DFT results

Cd2Hg8Se3S5Te2 (C2, monoclinic) / PBEsol / ΔE_f: -0.25 eV atom⁻¹